Simulation summary

aqueous [TeOF4]²⁻ ion, square pyramidal, singlet by B3LYP-D4/C-PCM with no outer waters => bond length d(Te-F) 2.130 angstrom, Te–oxo bond length 1.843 angstrom